r2SCAN on HSE06 geometries predicts that the Si-vacancy pair (Si_Al–V_O) in theta-alumina (C2/m, monoclinic) (q = 0, S = 1/2, Al site (4 O neighbors, d_avg = 1.77 Å) and O site (3 Al neighbors, d_avg = 1.79 Å), point group ~C1) has a net spin on all the Al atoms of 0.54 electrons, a net spin on all the O atoms of 0.31 electrons and a net spin on all the Si atoms of 0.15 electrons.

DD-PBE0 on HSE06 geometries predicts that the C-Ge pair (C_N–Ge_Al) in 2H-aluminum nitride (Q = +1, S = 1/2, point group ~Cs) has a net spin on all the Al atoms of 0.11 electrons, a net spin on all the C atoms of 0.61 electrons, a net spin on all the Ge atoms of 0.00 electrons and a net spin on all the N atoms of 0.28 electrons.